{"compound": "IrAl", "space_group": "Pm-3m", "system": "Bi dopant on an Al site", "method": "DFT-r2SCAN", "Bader charge on Bi [e]": 0.75, "local magnetic moment on Bi [μB]": 0, "relaxation volume ΔV_rel [Å³]": 15.5, "shortest Bi-Ir interatomic distance [Å]": 2.70, "shortest Bi-Al interatomic distance [Å]": 3.06}
{"compound": "cubic Ag", "space_group": "Fm-3m, No. 225", "system": "vacancy-assisted bismuth migration, on Ag's site, paired with a vacancy of Ag", "method": "DFT-r2SCAN", "Bader charge of Bi in the lowest-energy configuration [e]": 0.18, "local magnetic moment on Bi in the most stable configuration [μB]": 0, "relaxation volume Ω_rel of the lowest-energy state [Å³]": 5.9, "d_min(Bi-Ag) in the lowest-energy configuration [Å]": 2.92}